Simulation summary

- V3PtB4 [Pmmm]: PET-OMAD-S (machine-learned potential) heat of formation -0.75 eV per atom
- Pb2CdSSe2 [I4mm]: LAK computed band gap 0.47 eV
- ZnMn2CrO6 [R3]: PBEsol+DMFT maximum long-time d-shell magnetic moment in the paramagnetic phase 3.749 Bohr magnetons, largest equal-time local magnetic moment of any d shell 3.859 Bohr magnetons
- Mg2ZnHg3O6 [C2/m]: HSE06 hybrid DFT computed band gap 2.89 eV
- Mg2Sn3ZnO6 [Pm]: rev-vdW-DF2 median optical excitation energy 4.794 eV
- Pb7Si [P-4m2]: HSE06 hybrid DFT computed band gap 0.00 eV
- Li2PbGeS3Se [Cm], Cm configuration, 50% heteroatomic pairs: N12-SX computed band gap 2.89 eV
- In3Ag2Co2Sb3 [P3m1], uniaxially strained by -3.6% along [1-100]: HSE06 hybrid DFT mean atomic volume 21.1 Å^3/atom
- InGa3AsPSb2 [I2_12_12_1]: r2SCAN meta-GGA heat of formation -0.30 eV per atom
- Sn4CSi3 [Amm2]: v2-sregTM computed band gap 0.00 eV
- Au2ZnSiSe2Te2 [C2]: HSE06 hybrid DFT computed band gap 1.41 eV
- Cs2KGaF6 [Fm-3m], +1% uniaxial strain along [001]: r2SCAN meta-GGA total energy per atom referenced to zero strain 0.005 meV atom⁻¹, uniaxial normal stress (compression negative) 0.631 GPa
- MgNi2Ga [Fm-3m]: MS1 density of states within about 0.2 eV of the Fermi energy 0.625 states/eV per atom, average v_F 5.042 10⁵ m/s
- Ag2HgSiSe2Te2 [Fmm2]: DFT (PBEsol) mean atomic volume 27.9 Å^3/atom
- V5W3 [P4/mmm]: SevenNet-l3i5 (machine-learned potential) G_VRH 38.83 GPa, isotropic Young's modulus in the Voigt–Reuss–Hill (VRH) scheme 110.4 GPa, single-crystal elastic constant C11 298.6 GPa, single-crystal elastic constant C12 198.6 GPa, single-crystal elastic constant C13 207.9 GPa, single-crystal elastic constant C33 297.7 GPa
- chalcopyrite CuGaS2, uniaxially strained by -3% along [110]: HSE06 hybrid DFT strain averaged over the two transverse directions 0.776 %
- Mg5Zn [Amm2]: DFT (PBEsol) heat of formation 0.01 eV per atom
- CaScTl6 [P4/mmm]: r2SCAN meta-GGA heat of formation -0.20 eV per atom
- Cs4CdZnGe2 [C2/m], (001) in-plane biaxial strain of +3%: SCAN+rVV10 computed band gap 0.51 eV
- AlPTe2Se2 [P1]: HSE06 hybrid DFT heat of formation -0.29 eV per atom
- Ag3PSe4 [P-43m]: PET-MAD-S 1.6 (machine-learned potential) lowest optical phonon frequency at Γ (imaginary shown as negative) 24.14 cm^-1
- SnPtNi6 [P4/mmm]: MACE-MPA-0 (machine-learned potential) heat of formation -0.11 eV per atom
- Ti3MoCo2Si2Ge [Imm2]: DFT (PBEsol) heat of formation -0.76 eV per atom
- TiCr2NbO8 [C222], pressurized to 4.5 GPa: MACE-MPA-0 (machine-learned potential) mean atomic volume 11.7 Å^3/atom